DFT results

Task: estimate the HSE06 at r²SCAN's lattice result for a C–Cl defect pair (C_O–Cl_O) in m-ZrO2 (net charge +3, oxygen site of coordination number 3, defect symmetry C1).
Answer: bond length C-O (the shortest at the defect) 1.431 Å

Q: What does HSE06 at r²SCAN's lattice give for C on O's site next to Hf on Al's site in alpha-Al2O3 (R-3c) (charge +1, C1 symmetry)?
A: The bond length C-O (at the defect) is 1.671 Å.

Q: What does r²SCAN+rVV10 give for a C atom (bonded to O and 2 C, and to Mo of the surface) of intact adsorbed acetylacetone (enol) on bare Mo(110) (coverage 0.89 per nm²)?
A: The bond length C-O is 1.37 Å, the shortest bond length C-C is 1.43 Å, the longest bond length C-C is 1.50 Å, the bond length C-Mo (to the surface) is 2.47 Å and the height above the adsorbate-free surface's top heavy atom is 2.1 Å.

Q: What does r²SCAN+rVV10 give for a C atom (in C5CrO5; bonded to O and Cr; one of 4 alike) of reacted Cr(CO)6 (split into C5CrO5 (on Al and Ni) and CO (on Ni)) on clean NiAl(110) surface (adsorbate coverage of 1.08 per nm²) (remark: other products may be lower)?
A: The bond length C-O is 1.14 Å, the bond length C-Cr is 1.88 Å and the height above the adsorbate-free surface's top heavy atom is 3.9 Å.

Q: What does r²SCAN+rVV10 give for a C atom (in C2CoNO3; bonded to O and Co; one of 2 alike) of reacted Co(CO)3(NO) (split into C2CoNO3 (on Co and Si) and CO (on Co)) on bare CoSi2(111) slab whose topmost trilayer is Si–Co–Si (adsorbate coverage of 0.91 per nm²) (remark: other products may be lower)?
A: The bond length C-O is 1.14 Å, the bond length C-Co is 1.76 Å and the height above the adsorbate-free surface's top heavy atom is 2.5 Å.

Q: What does r²SCAN+rVV10 give for a C atom (in C8H8O2Ru; bonded to O and Ru; one of 2 alike) of the adsorbed product of the step Ru(chd)(CO)3 → Ru(chd)(CO)2* + CO (chd = 1,3-cyclohexadiene) on β-Si3N4(0001) surface with 6.0 NH2 and 6.0 NH groups per nm² (adsorbate coverage of 0.67 per nm²) (remark: the product may have lower forms)?
A: The bond length C-O is 1.16 Å, the bond length C-Ru is 1.88 Å and the height above the adsorbate-free surface's top heavy atom is 2.3 Å.

Task: estimate the r²SCAN+rVV10 result for a C atom (in C4CrO4; bonded to O and Cr; one of 3 alike) of reacted Cr(CO)6 (split into C4CrO4 (on Ir) and 2 × CO (on Ir)) on clean Ir(111) (adsorbate coverage of 0.98 per nm²) (remark: other products may be lower).
Answer: bond length C-O 1.14 Å, bond length C-Cr 1.87 Å and height above the adsorbate-free surface's top heavy atom 3.7 Å

Q: What does PBEsol at r²SCAN's lattice give for interstitial C in α-quartz SiO2 (P3221) (charge 0, C1 symmetry)?
A: The bond length C-O (at the defect) is 1.234 Å.

Task: estimate the RPBE at r²SCAN's lattice result for a C–W defect pair (C_O–W_In) in cubic In2O3 (charge state +3, C1 symmetry).
Answer: bond length C-O (at the defect) 1.521 Å

Q: What does r²SCAN+rVV10 give for a C atom (in C3CoNO4; bonded to O and Co; one of 3 alike) of reacted Co(CO)3(NO) (inserted into a surface Si-Si bond) on (2×1)-reconstructed Si(100) surface with each dimer atom capped by one H (adsorbate coverage of 0.85 per nm²) (remark: other products may be lower)?
A: The bond length C-O is 1.14 Å, the bond length C-Co is 1.77 Å and the height above the adsorbate-free surface's top heavy atom is 3.1 Å.

Q: What does r²SCAN+rVV10 give for a C atom (bonded to O and 2 C, and to Ru of the surface; one of 2 alike) of intact adsorbed hexafluoroacetylacetone (enol) on clean RuAl(110) surface (adsorbate coverage of 1.00 per nm²)?
A: The bond length C-O is 1.42 Å, the shortest bond length C-C is 1.44 Å, the longest bond length C-C is 1.51 Å, the bond length C-Ru (to the surface) is 2.13 Å and the height above the adsorbate-free surface's top heavy atom is 2.2 Å.

Q: What does PBEsol at r²SCAN's lattice give for a C–Ta defect pair (C_O–Ta_Hf) in m-HfO2 (net charge +2, oxygen site of coordination number 3, defect symmetry C1)?
A: The bond length C-O (at the defect) is 1.430 Å.

Task: estimate the r²SCAN+rVV10 result for a C atom (bonded to O and Cr; one of 6 alike) of gaseous hexacarbonylchromium (Cr(CO)6) (free molecule).
Answer: bond length C-O 1.14 Å and bond length C-Cr 1.89 Å